Computed values

Calculations on the gas-phase reaction Rh(C5Me5)(CO)2 + NH3 → Rh(NH2)(CO)2 + C5Me5H with ωB97M-V//PBE0-D3(BJ) (remark: not checked against measurements; the saddle lies below the separated products; the barrier from the reactants' complex may be much higher) yield a one-step barrier height in enthalpy at 298 K with respect to the free reactants of 148.5 kJ mol⁻¹, a one-step Gibbs free energy barrier at 298 K and 1 bar relative to the separated reactants of 195 kJ mol⁻¹, a one-step Gibbs free energy barrier at 500 K and 1 bar relative to the separated reactants of 228 kJ mol⁻¹ and a one-step Gibbs free energy barrier at 700 K and 1 bar relative to the separated reactants of 261 kJ mol⁻¹. With ωB97M(2)//ωB97M-V, we obtain for the gas-phase reaction GeH3Br → GeH2 + HBr (remark: not checked against measurements; the saddle lies below the separated products) a single-step enthalpy barrier at 298 K of 223.7 kJ mol⁻¹. Calculations on the gas-phase reaction Sc(acac)3 → Sc(CH3C(O)CHC(CH2)O)(acac) + Hacac (Hacac: acetylacetone (enol), acac: acetylacetonate) with rev-vdW-DF2//ωB97M-V (remark: the same calculation in ωB97M-V missed its lab check on main-group barriers; the saddle lies below the separated products) yield a single-step activation enthalpy at 298 K of 158.6 kJ mol⁻¹. With optB88-vdW//PBE0-D3(BJ), we obtain for the gas-phase reaction Ti(CH3CH(CH3)O)4 → Ti(CH3CH(CH2)O)(CH3CH(CH3)O)2 + CH3CH(CH3)OH (remark: the same calculation in ωB97M-V missed its lab check on main-group barriers; the saddle lies below the separated products) a single-step activation enthalpy at 298 K of 190.2 kJ mol⁻¹. Calculations on the gas-phase reaction SiH2Me2 + NH3 → SiH2Me(NH2) + CH4 with CCSD(T)//PBE0-D3(BJ) (remark: not checked against measurements; the barrier from the reactants' complex may be much higher) yield a one-step barrier height in enthalpy at 298 K with respect to the free reactants of 212.3 kJ mol⁻¹. Calculations on the gas-phase reaction SnH3(NiPr2) → SnH3(NHiPr) + propene with ωB97M(2)//PBE0-D3(BJ) (remark: not checked against measurements) yield a single-step enthalpy barrier at 298 K of 257.2 kJ mol⁻¹. With CCSD(T)//ωB97X-D3(BJ), we obtain for the abstraction SiCl4(g) + SiH3(g) → SiCl3(g) + SiH3Cl(g) (remark: the same calculation in ωB97M-V missed its lab check on activation energies) a ΔH‡ (298 K, doublet path, vs. separated reactants) of 78.8 kJ mol⁻¹. Calculations on the gas-phase reaction Rh(acac)3 + NH3 → Rh(NH2)(acac)2 + Hacac (acac: acetylacetonato) with PBE0-D3(BJ) (remark: not checked against measurements; the saddle lies below the separated products; a lower saddle may have been missed; the barrier from the reactants' complex may be much higher) yield a one-step barrier height in enthalpy at 298 K with respect to the free reactants of 104.1 kJ mol⁻¹ and a single-step activation entropy from isolated reactants at T = 298 K, p = 1 bar of -136 J/(mol K). Calculations on the gas-phase reaction AsH2(CF3) → AsH + CHF3 with CCSD(T)//PBE0-D3(BJ) (remark: not checked against measurements; the products need a change of spin) yield a single-step enthalpy barrier at 298 K of 249.9 kJ mol⁻¹. Calculations on the gas-phase reaction InCl2(NiPr2) → InCl2(NHiPr) + propene with PBE0-D3(BJ) (remark: not checked against measurements) yield a single-step enthalpy barrier at 298 K of 249.1 kJ mol⁻¹ and an entropy of activation at 298 K and 1 bar (one step) of 0 J/(mol K). With CCSD(T)//ωB97X-D3(BJ), we obtain for the gas-phase abstraction Al(CH3)3 + H → Al(CH2)(CH3)2 + H2 (remark: the same calculation in ωB97M-V missed its lab check on activation energies) a ΔH‡ (298 K, doublet path, vs. separated reactants) of 28.2 kJ mol⁻¹. Calculations on the gas-phase reaction CoCp2 + Si(NH2)4 → Co(NHSi(NH2)3)Cp + CpH (second reactant: a molecular model of an amino group; surface modeled: silicon nitride) with PW6B95-D3(BJ)//ωB97X-D3(BJ) (remark: not checked against measurements; another of the model's groups binds in the highest saddle, which may lie too low) yield an activation enthalpy ΔH‡ at 298 K (quartet pathway, relative to isolated reactants) of 95.6 kJ mol⁻¹.